formula, symmetry, functional, result
monoclinic C10H12AgAsF6N4, "C2/c, no. 15", r²SCAN+rVV10, calculated band gap 3.09 eV
tetragonal cesium barium neptunium fluoride Cs2BaNpF8, "I-4m2, no. 119", r²SCAN+U, other spins edge below the valence band top 1.81 eV; other spins edge above the conduction band bottom 1.01 eV
Sc2RhSi2, P4/mbm, r2SCAN meta-GGA, wavelength (dip in reflectance) 650 nm; reflectance (dip in reflectance) 44 %
monoclinic sodium calcium uranium selenide Na3Ca2USe6, "C2/m, no. 12", r²SCAN+rVV10 shifted to the HSE06 gap, refractive index at long wavelengths 2.31; electronic permittivity 5.35; refractive index at 589 nm 2.50; birefringence at long wavelengths 0.082; birefringence at 589 nm 0.118; onset of direct absorption at 1 per μm 2.71 eV
Li4OsO5, I4/m, HSE06 hybrid DFT, sizes of the largest moments within atomic spheres (Os) 0.84 μB
monoclinic indium chromium fluoride In2CrF8, "C2/m, no. 12", HSE06 hybrid DFT, calculated band gap 1.69 eV
alpha-chromium tetrafluoride, -, r²SCAN+U+rVV10, calculated band gap 1.50 eV
tetragonal strontium iridium zinc silicide Sr2Ir3ZnSi4, "P-4m2, no. 115", r2SCAN meta-GGA, "electrons per atom (filled shells, Ir 5d) 8.3; band centre from the Fermi level (filled shells, Ir 5d) -3.12 eV; electrons per atom (filled shells, Zn 3d) 9.9; band centre from the Fermi level (filled shells, Zn 3d) -7.78 eV; electrons per atom (filled shells, Si 3p) 3.0; band centre from the Fermi level (filled shells, Si 3p) -3.69 eV"